(100) Ga₃N₂P surface (#44), 8.5 Å film
functional: HSE06
valence band maximum below the vacuum level: 5.99 eV

Ba₄AsBr₅ (#71)
functional: WC
remark: doubtful: it includes the strain energy of another functional's geometry
ΔEf: -2.06 eV/atom